Q: What does LDA give for alpha-SnO [P4/nmm] (remark: doubtful: it includes the strain energy of another functional's geometry)?
A: The ΔE (vs. Cmce phase) is -142.7 meV per atom.